At the WC level, CaAg₂GeF₈ (Cmmm, no. 65) shows a calculated widest gap near the Fermi level of 1.609 eV and a calculated gap between filled and empty levels of 1.609 eV.